DFT results

At the DFT (PBEsol) level, Sn2Ge3Si3 in R3m shows a lowest zone-center optical phonon frequency (negative if imaginary) of 41.23 cm⁻¹.

At the DFT (PBEsol) level, Bi2Sn3Sb6 in R3m, rhombohedral (remark: without LO-TO splitting) shows a highest Γ-point phonon frequency of 140 cm⁻¹.

At the DFT-LDA level, AlSnTe3 in P-31m, trigonal ((0001) biaxial strain, ε = +2%) shows a lowest zone-center optical phonon frequency (negative if imaginary) of 31.39 cm⁻¹.

At the PET-OMAD-S (machine-learned potential) level, Nb2Pt in P4/nmm shows a lowest zone-center optical phonon frequency (negative if imaginary) of 79.23 cm⁻¹.

At the r²SCAN+SOC level, LaMgPtGe2 in I-4m2, tetragonal shows an E_f of -0.88 eV/atom.

According to MACE-MPA-0 (machine-learned potential), K2H2Se in C2/c, monoclinic (with the lattice vectors of K2H2Te) has a lowest zone-center optical phonon frequency (negative if imaginary) of -140.5 cm⁻¹.

At the optB86b-vdW+SOC level, Pd4Ni in Fmmm shows a total magnetic moment per atom of 0.38 μB/atom.

According to PET-OMat-S (machine-learned potential), La2AsSe in P4/mmm, tetragonal has a Hill-averaged shear modulus GH of 35.78 GPa, a polycrystalline Young's modulus (Hill) of 91.32 GPa, an elastic stiffness constant C11 of 112.8 GPa, an elastic stiffness constant C12 of 69.02 GPa, an elastic stiffness constant C13 of 20.34 GPa and an elastic stiffness constant C33 of 166.5 GPa.

At the DFT (PBEsol) level, Mg6SeTe5 in R3 (+2% biaxial strain in the (10-10) plane) shows a mean atomic volume of 32.7 Å³/atom.

According to DFT-LDA, AuGaS2 in I-42d, tetragonal has a mean atomic volume of 20.5 Å³/atom.

At the DFT (PBEsol) level, CaYS2 in P4/mmm, tetragonal shows an elastic stiffness constant C13 of 21.12 GPa, an elastic stiffness constant C33 of 208.4 GPa, an elastic stiffness constant C44 of 37.62 GPa, a Poisson's ratio νH in the Hill approximation of 0.236, an isotropic aggregate VP of 6.351 km/s and a polycrystalline shear wave velocity of 3.734 km/s.

According to WC, K2NaLiSSe in Pmm2 (+1% biaxial strain in the (100) plane) has a mean atomic volume of 25.2 Å³/atom.